{"compound": "the fourth transition state in the aqueous cleavage of the Si-N bond of Si(NH2)2(OH)-NHSiH3 (a cluster model of silicon nitride) by HF", "system": "2 further explicit waters, etchant at 1 mol/L, associative path; at this point: Si-F forms", "method": "B3LYP-D4/C-PCM", "Si-N distance (bond to the leaving group) [Å]": 1.725, "magnitude of the imaginary frequency [cm-1]": 125, "Si-F distance (forming bond) [Å]": 2.641, "angle between the forming bond and the bond to the leaving group [degrees]": 174}
{"compound": "the fourth transition state in the aqueous cleavage of the Si-N bond of SiF2-NH in the ring SiF2NH(SiH2NH)2 (a cluster model of silicon nitride) by water (helped by H3PO4)", "system": "3 further explicit waters, etchant at 1 mol/L, associative path; at this point: 2 H transfers", "method": "B3LYP-D4/C-PCM", "Si-N distance (bond to the leaving group) [Å]": 1.806, "magnitude of the imaginary frequency [cm-1]": 593}
{"compound": "the first transition state in the aqueous cleavage of the Si-N bond of SiF3-N(SiH3)2 (a cluster model of silicon nitride) by H2O2 (keeping its O-O bond)", "system": "3 further explicit waters, etchant at 1 mol/L, associative path; at this point: Si-O forms", "method": "B3LYP-D4/C-PCM", "Si-N distance (bond to the leaving group) [Å]": 1.690, "magnitude of the imaginary frequency [cm-1]": 119, "Si-O distance (forming bond) [Å]": 2.332, "angle between the forming bond and the bond to the leaving group [degrees]": 87}
{"compound": "first activated complex in the rupture of the Si–N bond of Si(NH2)2(OH)–NHSiH3 (a cluster mimicking silicon nitride) by OH⁻ in aqueous medium", "system": "6 further explicit waters, etchant at 1 mol/L, associative path; at this point: Si-O forms and H transfer", "method": "B3LYP-D4/C-PCM", "Si-N distance (bond to the leaving group) [Å]": 1.724, "magnitude of the imaginary frequency [cm-1]": 98, "Si-O distance (forming bond) [Å]": 2.318, "angle between the forming bond and the bond to the leaving group [degrees]": 84}
{"compound": "the gas-phase protolysis SiH3N(CH3)2 + CH3C(O)OH → SiH3OC(CH3)(O) + HN(CH3)2", "method": "ωB97X-D3(BJ)", "Si-N distance (reacting bond in the first reactant) [Å]": 1.72, "Si-N Mayer bond order (reacting bond in the first reactant)": 1.11, "Hirshfeld charge on the Si in the first reactant [e]": 0.34, "H-O distance (reacting bond in the second reactant) [Å]": 0.97, "H-O Mayer bond order (reacting bond in the second reactant)": 0.95}
{"compound": "fifth transition state in the aqueous cleavage of the Si-N bond of Si(NH2)(OH)2-N(SiH3)2 (a cluster model of silicon nitride) by two HF", "system": "3 further explicit waters, etchant at 1 mol/L, its parts already together, associative path; at this point: Si-N breaks", "method": "B3LYP-D4/C-PCM", "Si-N distance (bond to the leaving group) [Å]": 3.315, "magnitude of the imaginary frequency [cm-1]": 50}
{"compound": "third transition state in the aqueous cleavage of the Si-N bond of SiCl(OH)2-NHSiH3 (a cluster model of nitride with leftover Cl) by HF2⁻ with NH4⁺", "system": "3 further explicit waters, etchant at 1 mol/L, its parts already together, associative path; at this point: Si-N breaks", "method": "B3LYP-D4/C-PCM", "Si-N distance (bond to the leaving group) [Å]": 2.421, "magnitude of the imaginary frequency [cm-1]": 172}
{"compound": "third intermediate in the aqueous cleavage of the Si-N bond of Si(NH2)2(OH)-NHSiH3 (a cluster model of silicon nitride) by acid hydrolysis with H3O⁺", "system": "1 further explicit water, etchant at 1 mol/L, associative path; at this point: adduct", "method": "B3LYP-D4/C-PCM", "Si-N distance (bond to the leaving group) [Å]": 1.992}
{"compound": "gas-phase ligand exchange SiH(N(CH3)2)3 + AlCl3 → SiHCl(N(CH3)2)2 + Al(N(CH3)2)Cl2", "method": "ωB97X-D3(BJ)", "Si-N distance (reacting bond in the first reactant) [Å]": 1.72, "Si-N Mayer bond order (reacting bond in the first reactant)": 1.14, "Hirshfeld charge on the Si in the first reactant [e]": 0.41, "Al-Cl distance (reacting bond in the second reactant) [Å]": 2.07, "Al-Cl Mayer bond order (reacting bond in the second reactant)": 1.27, "Hirshfeld charge on the Al in the second reactant [e]": 0.54}
{"compound": "the fourth transition state in the aqueous cleavage of the Si-N bond of SiF3-NHSiH3 (a cluster model of silicon nitride) by F⁻", "system": "4 further explicit waters, etchant at 1 mol/L, associative path; at this point: Si-N breaks", "method": "B3LYP-D4/C-PCM", "Si-N distance (bond to the leaving group) [Å]": 3.039, "magnitude of the imaginary frequency [cm-1]": 72}
{"compound": "the second intermediate in the aqueous cleavage of the Si-N bond of SiF3-NHBH2 (a cluster model of SiBN) by HF", "system": "3 further explicit waters, etchant at 1 mol/L, associative path; at this point: adduct", "method": "B3LYP-D4/C-PCM", "Si-N distance (bond to the leaving group) [Å]": 1.993}
{"compound": "first intermediate in the aqueous cleavage of the Si-N bond of SiF3-NHBH2 (a cluster model of SiBN) by acid hydrolysis with H3O⁺", "system": "3 further explicit waters, etchant at 1 mol/L, associative path; at this point: adduct", "method": "B3LYP-D4/C-PCM", "Si-N distance (bond to the leaving group) [Å]": 1.735, "Si-O distance (new bond) [Å]": 1.864, "angle between the new bond and the bond to the leaving group [degrees]": 94}
{"compound": "first intermediate in the aqueous cleavage of the Si-N bond of Si(OH)2F-NHSiH3 (a cluster model of silicon nitride) by HF2⁻ with NH4⁺", "system": "3 further explicit waters, etchant at 1 mol/L, its parts already together, associative path; at this point: adduct", "method": "B3LYP-D4/C-PCM", "Si-N distance (bond to the leaving group) [Å]": 1.756}
{"compound": "second transition state in the aqueous cleavage of the Si-N bond of Si(CH3)(NH2)2-NHSiH3 (a cluster model of SiCN) by F⁻ with NH4⁺", "system": "3 further explicit waters, etchant at 1 mol/L, its parts already together, associative path; at this point: 2 H transfers", "method": "B3LYP-D4/C-PCM", "Si-N distance (bond to the leaving group) [Å]": 1.754, "magnitude of the imaginary frequency [cm-1]": 938}
{"compound": "the first transition state in the aqueous cleavage of the Si-N bond of Si(CH3)(NH2)2-NHSiH3 (a cluster model of SiCN) by H2F3⁻", "system": "3 further explicit waters, etchant at 1 mol/L, associative path; at this point: Si-F forms", "method": "B3LYP-D4/C-PCM", "Si-N distance (bond to the leaving group) [Å]": 1.714, "magnitude of the imaginary frequency [cm-1]": 110, "Si-F distance (forming bond) [Å]": 2.327, "angle between the forming bond and the bond to the leaving group [degrees]": 78}
{"compound": "third transition structure along the aqueous pathway for H3PO4-facilitated Si–N scission by water in silicon nitride modeled as a SiF3-NHSiF3 cluster", "system": "3 further explicit waters, etchant at 1 mol/L, associative path; at this point: 2 H transfers", "method": "B3LYP-D4/C-PCM", "Si-N distance (bond to the leaving group) [Å]": 1.847, "magnitude of the imaginary frequency [cm-1]": 481}
{"compound": "third transition structure along the Si–N scission pathway for the aqueous reaction of HF with silicon nitride modeled as a Si(NHSiH3)2(NH2)-NHSiH3 cluster", "system": "3 further explicit waters, etchant at 1 mol/L, associative path; at this point: H transfer", "method": "B3LYP-D4/C-PCM", "Si-N distance (bond to the leaving group) [Å]": 1.731, "magnitude of the imaginary frequency [cm-1]": 1012}
{"compound": "the first transition state in the aqueous cleavage of the Si-N bond of Si(NH2)3-NH2 (a cluster model of silicon nitride) by water", "system": "1 further explicit water, in pure water, associative path; at this point: Si-O forms and 2 H transfers", "method": "B3LYP-D4/C-PCM", "Si-N distance (bond to the leaving group) [Å]": 1.877, "magnitude of the imaginary frequency [cm-1]": 291, "Si-O distance (forming bond) [Å]": 2.269, "angle between the forming bond and the bond to the leaving group [degrees]": 77}
{"compound": "the third transition state in the aqueous cleavage of the Si-N bond of Si(NH2)3-NH2 (a cluster model of silicon nitride) by F⁻", "system": "2 further explicit waters, etchant at 1 mol/L, associative path; at this point: Si-N breaks", "method": "B3LYP-D4/C-PCM", "Si-N distance (bond to the leaving group) [Å]": 2.683, "magnitude of the imaginary frequency [cm-1]": 106}
{"compound": "first intermediate in the aqueous cleavage of the Si-N bond of Si(OSiH3)(NH2)2-NHSiH3 (a cluster model of silicon oxynitride) by F⁻ with NH4⁺", "system": "3 further explicit waters, etchant at 1 mol/L, its parts already together, associative path; at this point: adduct", "method": "B3LYP-D4/C-PCM", "Si-N distance (bond to the leaving group) [Å]": 1.743, "Si-F distance (new bond) [Å]": 1.792, "angle between the new bond and the bond to the leaving group [degrees]": 91}
{"compound": "first intermediate of Si-N bond cleavage by OH⁻ in the silicon nitride cluster model Si(OH)3-NH2 in aqueous solution", "system": "2 further explicit waters, etchant at 1 mol/L, associative path; at this point: adduct", "method": "B3LYP-D4/C-PCM", "Si-N distance (bond to the leaving group) [Å]": 1.768}
{"compound": "the first intermediate in the aqueous cleavage of the Si-N bond of Si(OSi(OH)3)(OH)2-NHSiH3 (a cluster model of nitride with silica on it) by HO2⁻ (keeping its O-O bond)", "system": "3 further explicit waters, etchant at 1 mol/L, associative path; at this point: adduct", "method": "B3LYP-D4/C-PCM", "Si-N distance (bond to the leaving group) [Å]": 1.734}
{"compound": "first intermediate in the aqueous cleavage of the Si-N bond of Si(OH)3-N(SiH3)2 (a cluster model of silicon nitride) by H2O2 (keeping its O-O bond)", "system": "3 further explicit waters, etchant at 1 mol/L, associative path; at this point: adduct", "method": "B3LYP-D4/C-PCM", "Si-N distance (bond to the leaving group) [Å]": 1.762}
{"compound": "third transition structure along the aqueous pathway for H3PO4-facilitated Si–N scission by water in silicon nitride modeled as a Si(NH2)(OH)2-NH2 cluster", "system": "3 further explicit waters, etchant at 1 mol/L, associative path; at this point: Si-N breaks", "method": "B3LYP-D4/C-PCM", "Si-N distance (bond to the leaving group) [Å]": 2.816, "magnitude of the imaginary frequency [cm-1]": 141}
{"compound": "the sixth transition state in the aqueous cleavage of the Si-N bond of Si(NH2)2(OH)-NHSiH3 (a cluster model of silicon nitride) by acid hydrolysis with H3O⁺", "system": "6 further explicit waters, etchant at 1 mol/L, associative path; at this point: Si-N breaks", "method": "B3LYP-D4/C-PCM", "Si-N distance (bond to the leaving group) [Å]": 2.417, "magnitude of the imaginary frequency [cm-1]": 182}
{"compound": "the second transition state in the aqueous cleavage of the Si-N bond of Si(NHSiH3)2(NH2)-NH2 (a cluster model of silicon nitride) by water (helped by NH3)", "system": "3 further explicit waters, etchant at 1 mol/L, associative path; at this point: 2 H transfers", "method": "B3LYP-D4/C-PCM", "Si-N distance (bond to the leaving group) [Å]": 1.904, "magnitude of the imaginary frequency [cm-1]": 824}
{"compound": "aqueous F⁻ + SiF3-NHSi(CH3)3 (SiCN cluster model), fourth transition state of Si-N bond cleavage", "system": "3 further explicit waters, etchant at 1 mol/L, associative path; at this point: Si-N breaks", "method": "B3LYP-D4/C-PCM", "Si-N distance (bond to the leaving group) [Å]": 3.202, "magnitude of the imaginary frequency [cm-1]": 54}
{"compound": "first transition state in the aqueous cleavage of the Si-N bond of Si(OSi(OH)3)(OH)2-NHSiH3 (a cluster model of nitride with silica on it) by HF2⁻ with NH4⁺", "system": "3 further explicit waters, etchant at 1 mol/L, its parts already together, associative path; at this point: Si-F forms", "method": "B3LYP-D4/C-PCM", "Si-N distance (bond to the leaving group) [Å]": 1.867, "magnitude of the imaginary frequency [cm-1]": 172, "Si-F distance (forming bond) [Å]": 2.384, "angle between the forming bond and the bond to the leaving group [degrees]": 171}
{"compound": "fifth intermediate in the aqueous cleavage of the Si-N bond of Si(NHSiH3)F2-NHSiH3 (a cluster model of silicon nitride) by two HF", "system": "3 further explicit waters, etchant at 1 mol/L, its parts already together, associative path; at this point: adduct", "method": "B3LYP-D4/C-PCM", "Si-N distance (bond to the leaving group) [Å]": 1.932, "Si-O distance (new bond) [Å]": 1.750, "angle between the new bond and the bond to the leaving group [degrees]": 92}